Simulation summary

Within optB88-vdW, Nb5Se4 (space group I4/m) is found to have a density of states within about 0.4 eV of the Fermi level of 0.564 states/eV per atom.
Within HISS, Pd8Te (space group I4/mmm) is found to have a density of states within about 0.2 eV of the Fermi level of 0.529 states/eV per atom.
InAuCu7 (space group Imm2) was studied in PET-MAD-S 1.6 (machine-learned potential), where its bulk modulus equals 122 GPa.
Within HSE06, NiRhSi2 (space group P4mm) is found to have a density of states within about 0.4 eV of the Fermi level of 0.248 states/eV per atom.
Within r2SCAN, a silicon atom occupying a germanium lattice site (Si_Ge) in inverse Heusler CoFe2Ge (sublattice concentration 1/8) is found to have a lattice constant a of 5.675 Å, a mean distance from the doped site to its 8 nearest neighbours of 2.423 Å and a change in volume per atom of -0.753 %.
Within r2SCAN+SOC, a neutral arsenic-on-aluminum antisite defect (As_Al) (next to 6 As) in Al2PAs (space group R-3m) (32 atoms/cell) is found to have a density of states within about 0.4 eV of the Fermi level of 0.258 states/eV per atom.
Within CAM-B3LYP, a platinum atom occupying a vanadium lattice site (Pt_V) in V2Mg3O8 (space group Cmce) (sublattice concentration 1/4) is found to have a calculated widest gap near the Fermi level of 5.719 eV, a calculated gap between filled and empty levels of 5.719 eV, a net spin moment of the cell of 1 μB and a largest spin moment on one atom of 0.416 μB. In the lab, undoped V2Mg3O8 (Cmce) shows an optical gap of 3.85 eV (fundamental absorption boundary, optical absorption).
Within HSE12s, a lutetium atom occupying a gold lattice site (Lu_Au) (next to 10 Au and 2 Sn) in ζ′-SnAu5 (sublattice concentration 1/20) is found to have a density of states within about 0.4 eV of the Fermi level of 0.267 states/eV per atom.